DFT results

At the HSE06 level, rhombohedral YScCSe(11$\bar{2}$0) surface in R3m (film thickness 5.4 Å) shows an electron affinity of 2.68 eV.
At the PBEsol+DMFT level, monoclinic intermetallic Co$_{2}$Ni$_{2}$Ru$_{3}$ in Cm shows a calculated band gap of 0.00 eV.
According to PBEsol, Pt substituting for Ir (site 2 of 2) in MoIr2 in Pnma (1 in 16) has a substitution energy of 0.14 eV.
According to HISS, triclinic KHSeO$_{3}$(001) surface in P$\bar{1}$ (film thickness 11.7 Å) has a calculated smallest direct gap of 6.439 eV.
At the r2SCAN level, Ra2YMoO6 in Fm-3m shows a density of states within about 0.2 eV of the Fermi level of 0.395 states/eV per atom.
According to r2SCAN, tetragonal intermetallic FePd$_{2}$Au(110) surface in P4/mmm (film thickness 7.8 Å) has a work function of 4.77 eV.
According to HSE06, orthorhombic Ca$_{2}$YAu$_{2}$AgIn$_{3}$(010) surface in Amm2 (film thickness 20.3 Å) has a work function of 3.15 eV.
According to LC-ωPBE, a neutral O vacancy in Ba2LaRuO6 in R-3 (30-atom cell) (remark: not the ground state) has a calculated gap between filled and empty levels of 5.639 eV, a net spin moment of the cell of 7 μB and a largest spin moment on one atom of 1.993 μB.
At the BEEF-vdW level, rhombohedral magnesium zinc vanadium oxide MgZn$_{3}$V$_{2}$O$_{8}$ in R$\bar{3}$m (remark: doubtful: it includes the strain energy of another functional's geometry) shows an energy of mixing from Mg2VO4 and Zn2VO4 in the Fd-3m structure of -3.680 meV/atom.
According to r2SCAN, corundum-type V$_{2}$O$_{3}$(10$\bar{1}$1) surface (film thickness 6.0 Å) has an electron affinity of 4.12 eV.
According to PBEsol, cubic cerium antimonide CeSb(110) surface in Fm$\bar{3}$m (film thickness 6.6 Å) has a mean distance to the nearest neighbour of 3.096 Å, a distance between the film's outermost nuclei of 4.468 Å and a shortest distance between two atoms of 3.059 Å.
According to B1WC, orthorhombic Na$_{4}$Ag$_{2}$PSb in Amm2 has a calculated widest gap near the Fermi level of 1.290 eV and a calculated gap between filled and empty levels of 1.290 eV.
At the r2SCAN level, W2Cr in Cmcm shows a lattice constant a of 3.078 Å, a lattice constant b of 12.97 Å, a lattice constant c of 4.360 Å, a density of 16.02 g/cm³, a mean distance to the nearest neighbour of 2.608 Å and a shortest distance between two atoms of 2.585 Å.
According to PBEsol, D019 WIr$_{3}$ has a formation energy of -0.36 eV per atom.
At the r²SCAN+SOC level, rhombohedral intermetallic Nb$_{4}$W$_{3}$ in R$\bar{3}$m shows a density of states within about 0.2 eV of the Fermi level of 0.789 states/eV per atom.
According to rVV10, a neutral zirconium antisite on the iodine site (ZrI) (site 2 of 2) in trigonal zirconium ruthenium iodide ZrRuI$_{6}$ in P31m (supercell size: 24 atoms) has a net spin moment of the cell of 1 μB and a largest spin moment on one atom of 0.654 μB.
According to r2SCAN, Cd4HgS4Se in R3m has a hole mass (harmonic mean over directions) of 0.286 m_e.
At the SOGGA11 level, rhombohedral intermetallic Cu$_{4}$Rh$_{2}$Al$_{9}$ in R3 shows a volume of 15.6 Å³ per atom.
According to r2SCAN, a neutral oxygen self-interstitial (O$_{\mathrm{i}}$) in perovskite CaHfO$_{3}$ (supercell size: 40 atoms) has a largest shift of a host atom of 0.562 Å.
At the mBEEF level, Zr2RhPt3Si4 in P-4m2 shows a density of states within about 0.4 eV of the Fermi level of 0.229 states/eV per atom.
According to r2SCAN, Sr2Ca6Si3Ge in Pm has a hole mass (harmonic mean over directions) of 0.502 m_e and an energy of mixing from SrCa3Ge2 and SrCa3Si2 in the Pmc21 structure of -0.235 meV/atom.
At the HSE06 level, Zr6TeSSe10 in P1 shows a hole mass (harmonic mean over directions) of 0.276 m_e.
At the r²SCAN+rVV10 level, a cobalt substitutional on mercury (CoHg) in orthorhombic Cu$_{2}$HgSiS$_{4}$ in Pmn2$_{1}$ (sublattice concentration 1/4) shows a calculated widest gap near the Fermi level of 0.754 eV and a calculated gap between filled and empty levels of 0.754 eV.
According to r2SCAN, a neutral niobium vacancy defect (VNb) in monoclinic potassium aluminum niobium oxide KAl$_{2}$NbO$_{6}$ in C2/c (supercell size: 40 atoms) has a net spin moment of the cell of 5 μB and a largest spin moment on one atom of 0.950 μB.
According to MACE-MPA-0 (machine-learned potential), orthorhombic ruthenium boride RuB(100) surface in Immm (film thickness 7.2 Å) has a surface energy of 2.57 J/m².
According to vdW-DF2, a bismuth substitutional on platinum (BiPt) in tetragonal strontium titanium platinum oxide Sr$_{2}$TiPtO$_{6}$ in I4/m (sublattice concentration 1/4) (remark: doubtful) has a net spin moment of the cell of 0.105 μB and a largest spin moment on one atom of 0.022 μB.
According to r2SCAN, a neutral copper antisite on the ruthenium site (CuRu) in tetragonal intermetallic Ru$_{2}$NiCu in P4/mmm (36-atom supercell, referenced to the pure elements) has a formation energy of -0.47 eV.
At the PBEsol level, a neutral Al-on-Sb antisite (site 2 of 3) in GaAl5As3Sb3 in Pm (48-atom cell, from the pure elements) shows a formation energy of 2.45 eV.
At the PBEsol level, Ni substituting for In (4-fold site) in In3S4 in Fd-3m (16.7% Ni) shows a lattice constant a of 10.62 Å, a mean distance from the doped site to its 4 nearest neighbours of 2.262 Å and a change in volume per atom of -9.689 %.
According to r2SCAN, a neutral La-on-Y antisite in LaY2Ga6 in P-31m (27-atom cell) has a density of states within about 0.4 eV of the Fermi level of 0.412 states/eV per atom.
According to DD-RSH-CAM, monoclinic intermetallic Li$_{4}$SrBi$_{2}$ in C2/m has an onset of strong absorption (10 per μm) of 2.037 eV, a reflectance at 589 nm of 41.47 %, a refractive index at 589 nm of 4.536, an extinction coefficient at 589 nm of 0.592, a refractive index at 193 nm of 0.823 and an extinction coefficient at 193 nm of 1.944.
According to vdW-DF3-opt2, a neutral palladium vacancy defect (VPd) (site 2 of 2) in monoclinic intermetallic CaPd$_{6}$In$_{6}$ in C2/m (26-atom supercell, referenced to the pure elements) (remark: doubtful: it includes the strain energy of another functional's geometry) has a formation energy of 1.45 eV.